formula  symmetry  system  theory  remark  result  lab value
B2 VRu  Pm-3m  +1.5% uniaxial strain along [111]  optB88-vdW  -  near-Fermi-level density of states (DOS, window half-width ≈ 0.2 eV) 1.764 states/eV per atom; average Fermi velocity 2.887 10⁵ m/s; E(ε) − E(0) 2.452 meV atom⁻¹; uniaxial stress σ (positive in tension) 3.495 GPa  -
Hf2BTe  R-3m, No. 166  -  PET-OMat-S (machine-learned potential)  -  frequency of the lowest Γ-point optical mode (negative values denote imaginary frequencies) 105.7 cm-1  -
Al8CoFeTi2  I4/mmm, No. 139  -  GGA-PBEsol  -  frequency of the lowest Γ-point optical mode (negative values denote imaginary frequencies) 129.4 cm-1  -
GaBiO3  R3c, No. 161  at the lattice parameters of BiAlO3  GGA-PBEsol  -  computed smallest valence-to-conduction band gap at the same k-point 3.149 eV  -
InGa3Al2N6  Pmm2  -  GGA-PBEsol  -  hole eff. mass (directional harmonic avg.) 0.870 m_0; arithmetic mean of the Voigt and Reuss shear moduli 97.20 GPa; modulus of elasticity (Hill average) 247.3 GPa; Poisson's ratio from the Hill-averaged bulk and shear moduli 0.272; estimated Vickers hardness (empirical correlation) 14.68 GPa  -
Sr2H4SeS3  Cm, No. 8  -  PET-OMat-S+D3(BJ) (machine-learned potential)  -  mean atomic volume 21.7 A^3/atom  -
ordered Sc0.5In0.5N  P4/nmm, No. 129  -  GGA-PBEsol  -  c13 130.4 GPa; c33 318.0 GPa; c44 134.5 GPa; Poisson's ratio from the Hill-averaged bulk and shear moduli 0.240; longitudinal sound velocity v_l (polycrystalline) 7.383 km s⁻¹; transverse wave speed c_T in a polycrystalline solid 4.317 km s⁻¹  -
SnGeSi  P-3m1, No. 164  +4.5% (0001) biaxial strain, out-of-plane dimension fixed  HSEsol  -  near-Fermi-level density of states (DOS, window half-width ≈ 0.2 eV) 0.035 states/eV per atom  -
ordered In0.5Ga0.5P0.25Sb0.25As0.5  Pm, No. 6  -  PET-OMat-S (machine-learned potential)  -  mean atomic volume 27.4 A^3/atom  -
ferroelectric lithium niobate  R3c, No. 161  -  HSE  -  E_f -2.66 eV atom⁻¹  formation enthalpy -1365.2 kJ/mol (hexagonal, 298 K)
TiGeSi2O8  Immm, No. 71  +1.6% (001) biaxial strain, out-of-plane dimension fixed  r²SCAN+D3(BJ)  without LO-TO splitting  highest phonon wavenumber at q = 0 (without LO–TO splitting) 893 cm-1  -
MgGeN2  R3m  +1% biaxial strain in the (10-10) plane  PBEsol on HSE06 bands with spin–orbit coupling  -  mean mobility of electrons over crystal directions at 300 K 857.1 cm²/Vs; mean mobility of electrons parallel to the strained plane at T = 300 K 811.5 cm²/Vs; out-of-plane component of the electron mobility μ_n under in-plane strain (300 K) 948.4 cm²/Vs; μ_h (300 K, directional average) 13.63 cm²/Vs; mean in-plane hole mobility at 300 K (plane of strain) 4.818 cm²/Vs; hole mobility μ_h normal to the plane of strain at 300 K 31.26 cm²/Vs  -